Pd5Al3 (Pbam), Au substituting for Pd (next to 5 Al and 7 Pd), 1 in 20 by r²SCAN -> density of electronic states g(E) within roughly 0.4 eV on either side of the Fermi level 0.331 states/eV per atom
orthorhombic Mg2FeGa3 (Cmcm, #63) by mTASK -> density of electronic states g(E) within roughly 0.4 eV on either side of the Fermi level 0.302 states/eV per atom, spin polarisation of the electronic states near the Fermi level -15.18 %, largest local magnetic moment (spin contribution) 2.714 Bohr magnetons
trigonal NbWS3Se (P3m1, #156) by r²SCAN -> density of electronic states g(E) within roughly 0.4 eV on either side of the Fermi level 0.369 states/eV per atom
rhombohedral Ti4Co7Ge3Si3 (R3m, #160), nickel substitutional on cobalt (Ni_Co) (12-fold site), 1 in 14 by r²SCAN -> density of electronic states g(E) within roughly 0.4 eV on either side of the Fermi level 0.731 states/eV per atom
Pt7Al (Fm-3m), neutral Pt vacancy (next to 12 Pt), 32-atom cell by rSCAN -> density of electronic states g(E) within roughly 0.4 eV on either side of the Fermi level 0.995 states/eV per atom
monoclinic Hf3NbAl8 (Cm, #8), zinc substitutional on aluminum (Zn_Al) (site 2 of 4), 1 in 24 by HSE -> density of electronic states g(E) within roughly 0.4 eV on either side of the Fermi level 0.285 states/eV per atom
orthorhombic La3Zn2Sn2 (Immm, #71), neutral interstitial tin (Sn_i), 35-atom cell by GGA-PBEsol (remark: doubtful: a label or description may not fit the structure that was computed) -> density of electronic states g(E) within roughly 0.4 eV on either side of the Fermi level 0.766 states/eV per atom
Ba4Al (I4/m) by HSE12s -> density of electronic states g(E) within roughly 0.4 eV on either side of the Fermi level 0.950 states/eV per atom
rhombohedral ordered Cs0.75K0.25HfTe2 (R3m, #160) by r²SCAN -> density of electronic states g(E) within roughly 0.4 eV on either side of the Fermi level 0.483 states/eV per atom, excess enthalpy over a mechanical mixture of R3m KHfTe2 and R3m CsHfTe2 8.772 meV/atom
T′-lanthanum cuprate by r²SCAN -> density of electronic states g(E) within roughly 0.4 eV on either side of the Fermi level 0.141 states/eV per atom
Au2Zn2In (P4/mbm), neutral In vacancy, 30-atom cell by HSE -> density of electronic states g(E) within roughly 0.4 eV on either side of the Fermi level 0.257 states/eV per atom
Yb2FeS4 (I41/amd), Cu substituting for Fe, 1 in 4 by SOGGA (remark: 4f moments left out) -> density of electronic states g(E) within roughly 0.4 eV on either side of the Fermi level 0.393 states/eV per atom, spin polarisation of the electronic states near the Fermi level -86.39 %, total magnetization of the cell 13 Bohr magnetons, largest local magnetic moment (spin contribution) 3.305 Bohr magnetons
LaZr4Se8 (R-3m) by vdW-DF-cx -> density of electronic states g(E) within roughly 0.4 eV on either side of the Fermi level 0.439 states/eV per atom
trigonal Hf3Co2Cu3 (P31m, #157), rhodium substitutional on cobalt (Rh_Co), 1 in 6 by r²SCAN -> density of electronic states g(E) within roughly 0.4 eV on either side of the Fermi level 0.696 states/eV per atom
IrCo6Pt (Pmmm) by GGA-PBEsol -> density of electronic states g(E) within roughly 0.4 eV on either side of the Fermi level 1.259 states/eV per atom, spin polarisation of the electronic states near the Fermi level -35.54 %, largest local magnetic moment (spin contribution) 1.770 Bohr magnetons
Cr3Si-type V3Ni, titanium substitutional on vanadium (Ti_V), 1 in 24 by vdW-DF2 -> density of electronic states g(E) within roughly 0.4 eV on either side of the Fermi level 1.328 states/eV per atom